Computed values

crystal	space group	method	result
Pb2MnNbO6	P21/c	r2SCAN+rVV10	calculated band gap Eg 0.82 eV
AgCl6Se2	P-1	r2SCAN+rVV10	crystal density 3.26 g/cc; energy above the convex hull of competing phases 70 meV per atom; E_coh 2.27 eV/atom
LuMnNi4	P63mc	DFT-r2SCAN	heat of formation -0.34 eV/atom
Lu5Re2O12	C2/m	DFT-r2SCAN	largest site-resolved magnetic moment 0.23 Bohr magnetons; volume magnetization μ0M 0.00 T; ferromagnetic stabilization energy relative to the lowest competing magnetic order -3 meV per magnetic atom